- AlPSe₃ (space group R3̄): vdW-DF-cx density of electronic states g(E) within roughly 0.2 eV on either side of the Fermi level 0.584 states/eV per atom
- RuMo₄ (space group I4/mmm), at a pressure of 3 GPa: LAK density of electronic states g(E) within roughly 0.2 eV on either side of the Fermi level 0.610 states/eV per atom